Simulation summary

Within r2SCAN+rVV10, the reaction LaCp3 → La(C5H5)2* + C5H5* (LaCp3 = tris(cyclopentadienyl)lanthanum) at a full inhibitor layer of butanethiol (bound by BuSH → C4H9S* + ½ H2; 5.6 per nm²), less one molecule per cell, on clean (100) surface of TiN (A = 1.78 nm² per cell) (remark: not checked against measurements; from a constrained structure, not a true saddle; the reference layer relaxed to a lower form) is found to have a transition-state level, with the zero of energy at the separated reactants of 4.82 eV, an activation barrier from the adsorbed state of 5.65 eV and a change in transition-state energy on inhibition, inhibited minus uninhibited, most favourable site on each surface of 5.59 eV.
Within r2SCAN+rVV10, the reaction O-H* + MoO2Cl2 → O-MoO2Cl* + HCl at a full inhibitor layer of 3-hexyne (bound by hexyne + H* → C6H11*; 2.5 per nm²), less one molecule per cell, on a-HfO₂ (6.7 OH/nm²) (A = 1.19 nm² per cell) (remark: not checked against measurements; from a constrained structure, not a true saddle; one patch of a glass that a learned potential made) is found to have a transition-state level, with the zero of energy at the separated reactants of -0.99 eV and a change in transition-state energy on inhibition, inhibited minus uninhibited, most favourable site on each surface of 0.13 eV.
The reaction MoF6 → MoF5* + F* at a full inhibitor layer of butanethiol (bound by BuSH → C4H9S* + ½ H2; 6.1 per nm²) on W (110), bare (A = 1.48 nm² per cell) was studied in r2SCAN+rVV10 (remark: not checked against measurements; from a constrained structure, not a true saddle; other bonds change too; the inhibitors move aside, over an unknown barrier; the top may be a constrained point on the way into the layer), where its transition-state level, with the zero of energy at the separated reactants equals 0.16 eV and its change in transition-state energy on inhibition, inhibited minus uninhibited, most favourable site on each surface equals 3.40 eV.
Within r2SCAN+rVV10, the reaction Ru(tmm)(CO)3 → C7H5O3Ru* + H* (by C-H scission; Ru(tmm)(CO)3 = tricarbonyl(trimethylenemethane)ruthenium) at a full inhibitor layer of octylphosphonic acid (bound by OctPO3H2 → PC8H18O3* + ½ H2; 5.7 per nm²), less one molecule per cell, on Ru (0001), bare (A = 1.57 nm² per cell) (remark: not checked against measurements; from a constrained structure, not a true saddle; the reference layer relaxed to a lower form) is found to have a transition-state level, with the zero of energy at the separated reactants of 2.89 eV, an activation barrier from the adsorbed state of 3.47 eV and a change in transition-state energy on inhibition, inhibited minus uninhibited, most favourable site on each surface of 6.52 eV.